Calculated properties

We ran an optimally tuned hybrid (PBE-based) on O4SbSc in Pnc2 and found that its tuned share of exact exchange at short range is 26.2 % and its spread of the Wannier function that it's tuned on is 0.95 Å².

We ran r2SCAN on the (100) surface plane of ClIn7MoP15Sn4Zn4 in P1 and found that its surface energy is 0.67 J/m2.

When CaHf2MgO6 in P42/nmc is calculated with r2SCAN, the formation energy is -3.52 eV/atom.

We ran r2SCAN on the (010) surface plane of N5NaTa2Ti2 in C2/m and found that its surface energy is 1.07 J/m2.

When La2ZnGeO2 in P63/mmc is calculated with r2SCAN, the calculated band gap is 0.31 eV.

We ran a hydrogen-like model (on r2SCAN's band mass) on As on Te's site in Be2PoTe in Pna21 (remark: a hydrogen-like estimate) and found that its defect's acceptor level, above the valence-band top is 0.09 eV and its defect's deepest level, from the nearer band edge is 0.09 eV.

We ran r2SCAN on the (21-31) surface of CrSi2-type WAl2 in P6222 and found that its surface energy is 1.88 J/m2.

We ran r2SCAN on NaNi2PbTe2 in P63/mmc and found that its calculated band gap is 0.00 eV.

We ran r2SCAN+rVV10 on Mn3O18Te3Y2 in P321 and found that its bulk modulus is 124 GPa.

We ran r2SCAN on the (102) surface plane of MoN2Y in Pnma and found that its surface energy is 2.03 J/m2.

We ran r2SCAN on Cr2N6Sr5 in C2/c and found that its largest atomic moment is 0.92 μB, its magnetisation is 0.00 T and its lead of parallel spins over the best other order is -72 meV per magnetic atom.

We ran r2SCAN on the (11-21) surface plane of MoN2Sr in P63/mmc and found that its surface energy is 0.95 J/m2.

When Al2O2(CN2) in Cmc21 is calculated with HSE06, the calculated least direct gap is 5.12 eV.

When AlCd2LiMgS6Zn in P1 is calculated with r2SCAN+rVV10, the magnetic moment is 0.00 μB/atom.

We ran r2SCAN+rVV10 on Cu5Sn4Bi2 in P-3m1 and found that its density is 9.01 g/cm³, its cohesive energy is 3.56 eV/atom and its states at Fermi level is 0.40 per eV per atom.

When CGe2N4 in Pbca is calculated with HSE06, the calculated least direct gap is 4.75 eV and the calculated band gap with spin-orbit coupling is 4.75 eV.

When GaS in P-62c is calculated with r2SCAN+rVV10, the formation energy is -0.77 eV/atom. Experimentally, GaS (P63/mmc) has a formation enthalpy of -194.1 kJ/mol (298 K).

When the (11-20) surface plane of AsDy15O24 in R3 is calculated with r2SCAN, the surface energy is 1.12 J/m2.

We ran r2SCANh on BBi4FGe5O17 in Pm and found that its calculated least direct gap is 4.41 eV, its density is 6.09 g/cm³ and its energy above competing phases is 53 meV/atom.

When F20Nb6Sr3 in P-3c1 is calculated with r2SCAN, the bulk modulus is 40 GPa.

When BaSi in Cmcm is calculated with r2SCAN, the bulk modulus is 35 GPa.

When CsMo2O8Tb in Pccm is calculated with G0W0 from r2SCAN (remark: 4f levels left out), the calculated band gap by G0W0 is 5.89 eV.

When the (100) surface plane of O5Ta2 in I4/m is calculated with r2SCAN, the surface energy is 1.02 J/m2.

We ran r2SCAN+U on O4PdW in C2/c and found that its volume is 16.5 Å³/atom.

We ran r2SCAN+rVV10 on IrOsS2SbTe in P21 and found that its formation energy is -0.41 eV/atom.

When Bi10Pb13Te15 in Cm is calculated with r2SCAN+rVV10, the largest atomic moment is 0.28 μB, the magnetisation is 0.02 T, the size of the spin polarisation at Fermi level is 27 % and the lead of parallel spins over the best other order is 21 meV per magnetic atom.

We ran HSE06 on BiO5Re in P-1 and found that its calculated least direct gap is 3.43 eV.

We ran r2SCAN+U on Gd7Cu16MgO32 in P1 and found that its density is 7.16 g/cm³ and its energy above competing phases is 18 meV/atom.

We ran r2SCAN on Cd4Mg5P20PdSi10 in I-4 and found that its Young's modulus is 102 GPa.

We ran r2SCAN on N18Nb35Re in Cm and found that its shear modulus is 133 GPa and its Young's modulus is 343 GPa.

When the (001) surface plane of CaK2Mn4NaO16SrY3 in P-1 is calculated with r2SCAN, the ionization potential is 3.53 eV.

When BaO12RaSi3Ti2 in P213 is calculated with r2SCAN, the magnetic moment is 0.00 μB/atom.